DFT results

The (311) surface of A15 W (4.4 Å thick layer) was studied in hybrid DFT (HSE06), where its near-Fermi-level density of states (DOS, window half-width ≈ 0.2 eV) equals 0.609 states/eV per atom.
A neutral interstitial oxygen atom in Ca<sub>2</sub>Ir<sub>2</sub>GaSi (P4mm) (24-atom host supercell) was studied in r²SCAN+D3(BJ), where its near-Fermi-level density of states (DOS, window half-width ≈ 0.4 eV) equals 0.368 states/eV per atom.
Within hybrid DFT (HSE06), the (11-20) surface of KClF<sub>2</sub> (R-3m) (6.5 Å thick layer) is found to have a theoretical smallest direct gap of 5.204 eV.
A neutral Nb vacancy (next to 1 Nb and 7 Ta) in Ta7Nb9 (Pm-3m) (32-atom cell, Nb-rich) was studied in DFT (r2SCAN), where its E<sub>form</sub> equals 3.15 eV.
Within hybrid DFT (HSE06), a (110) film of Ta2S3 (about 11 Å thick, with V for the outermost Ta) is found to have an ionization potential of 3.50 eV.
KIO<sub>3</sub> (R3c) was studied in DD-RSH-CAM, where its theoretical widest gap in the density of states around E<sub>F</sub> equals 5.597 eV and its theoretical E<sub>LUMO</sub> − E<sub>HOMO</sub> equals 5.597 eV. Experimentally, KIO3 (P1) has an optical gap of 4.02 eV (single crystal, 298 K, optical absorption edge).
Within DFT (PBEsol), Pr2O2S (P-3m1) is found to have a near-Fermi-level density of states (DOS, window half-width ≈ 0.2 eV) of 2.567 states/eV per atom, an electron spin polarization in an energy window around E<sub>F</sub> of 100 % and a max. atomic spin moment m<sub>s</sub> of 1.813 μB.
Fe substituting for Zr in AlB2-type ZrB2 (P6/mmm) (1 in 8) was studied in PET-OMat-S (machine-learned potential), where its substitution energy equals 3.80 eV.
A neutral magnesium-on-ruthenium antisite in MgNbRuAl (F-43m) (pure-element reservoirs, 32-atom supercell) was studied in hybrid DFT (HSE06) (remark: doubtful: it includes the strain energy of another functional's geometry), where its E<sub>form</sub> equals 5.35 eV.
The (10-11) surface of V7W6 (R-3m) (4.2 Å film) was studied in DFT (PBEsol), where its near-Fermi-level density of states (DOS, window half-width ≈ 0.2 eV) equals 1.589 states/eV per atom.
The (001) surface of ZrMoSi (Pnma) (4.1 Å thick layer) was studied in DFT (PBEsol), where its theoretical band gap equals 0.00 eV.
BaRuCoO5 (C2/c) was studied in DFT (r2SCAN) (remark: doubtful), where its max. atomic spin moment m<sub>s</sub> equals 2.663 μB.
B<sub>6</sub>As<sub>5</sub>Sb (Pm) was studied in ωB97X, where its theoretical widest gap in the density of states around E<sub>F</sub> equals 5.816 eV and its theoretical E<sub>LUMO</sub> − E<sub>HOMO</sub> equals 5.816 eV.
Gallium replacing zinc in Ba<sub>4</sub>Mg<sub>3</sub>Zn (P4/mmm) (1 of 4 replaced) was studied in PET-MAD-S 1.6 (machine-learned potential), where its substitution energy equals -0.56 eV.
The (100) surface of UMn4P2 (P42/mnm) (10.4 Å film) was studied in hybrid DFT (HSE06) (remark: doubtful), where its theoretical band gap equals 0.00 eV.
Within hybrid DFT (HSE06), H substituting for C (site 1 of 2) in Hf4NbC2N3 (Cm) (1 in 6) is found to have a near-Fermi-level density of states (DOS, window half-width ≈ 0.4 eV) of 0.234 states/eV per atom.
A neutral indium monovacancy (next to 6 In and 8 Pd) in HfPd<sub>5</sub>In<sub>4</sub> (P4/mmm) (40-atom host supercell) was studied in r²SCAN+SOC, where its near-Fermi-level density of states (DOS, window half-width ≈ 0.4 eV) equals 0.399 states/eV per atom.
Within DFT (PBEsol), Sn<sub>2</sub>Cd<sub>3</sub>SeTe<sub>4</sub> (I4/mmm) is found to have a theoretical band gap of 0.00 eV.
The (001) surface of Y<sub>2</sub>GeSb (Cmcm) (4.1 Å thick layer) was studied in DFT (PBEsol), where its ionization potential equals 3.48 eV.
Within DFT (r2SCAN), the (110) surface of MoP (I4<sub>1</sub>md) (6.8 Å thick layer) is found to have a ⟨d<sub>NN</sub>⟩ of 2.362 Å, a z<sub>max</sub> − z<sub>min</sub> of the slab's atomic positions of 5.723 Å and a minimum atomic pair distance r<sub>min</sub> of 2.289 Å.
Within DFT (PBEsol), indium replacing silicon (site 1 of 3) in Y<sub>2</sub>FePt<sub>3</sub>Si<sub>4</sub> (C222) (1 of 12 replaced) is found to have a substitution energy of 1.29 eV.
A neutral cobalt-on-palladium antisite in Co<sub>3</sub>PdN (Pm-3m) (35-atom host supercell) was studied in HSE12s (remark: doubtful: the cells may be in different spin or electronic states, so their differences needn't come from the stated change), where its total spin magnetic moment of the cell equals 45.29 μB and its max. atomic spin moment m<sub>s</sub> equals 2.202 μB.
The (110) surface of Y<sub>4</sub>ScCu<sub>5</sub> (P4/mmm) (9.6 Å thick layer) was studied in HSE12s, where its vacuum work function equals 3.25 eV.
Within hybrid DFT (HSE06), the (110) surface of CrIrGa2 (Fm-3m) (8.5 Å film) (remark: doubtful: it includes the strain energy of another functional's geometry) is found to have an E<sub>surf</sub> of 1.10 J m-2.